r2SCAN+rVV10 gives AlEt3 adsorbed on bare AlN(10-10) (intact molecule, surface coverage 1.08 nm^-2) (remark: partly dissociated, with a bond stretched by over 18%; at best metastable, as a reacted form is lower in r2SCAN+rVV10) an adsorbate net charge from Bader analysis of -0.08 e and an E_vac(after adsorption) − E_vac(before adsorption) of -0.53 eV.

DFT (PBEsol) gives the band of the symmetric C-H stretch of CH3 bonded to C (2 modes per cell) at the reacting site after the step Ru(dmbd)(CO)3 → Ru(dmbd)(CO)2* + CO (dmbd = 2,3-dimethylbutadiene) on hydroxylated α-Al₂O₃(0001) slab bearing 15.3 bridging OH per square nanometer of surface (cell area 1.4 nm²) (remark: not checked against measurements; the product may have lower forms) an absolute IR intensity A per cell (E-field perpendicular to the surface) of 22 km/mol.